Calculated properties

Compound & Theory & Remark & Result \\
\hline
SiClN(C(CH3)(NCH(CH3)2))(CH(CH3)2) adsorbed on Ni/Si-terminated NiSi(111) & rev-vdW-DF2 & the surface itself rearranges & N-Si bond length of the adsorbed species 1.76 Å; Si-Cl bond length of the adsorbed species 2.13 Å \\
SiH3N(C(CH3)(NCH3))(CH3) adsorbed on Ru/Si-terminated CsCl-type RuSi(110) & rev-vdW-DF2 & some starts fell apart, so it may be short-lived & N-Si bond length of the adsorbed species 1.85 Å; longest Si-H bond length in the adsorbate 1.85 Å \\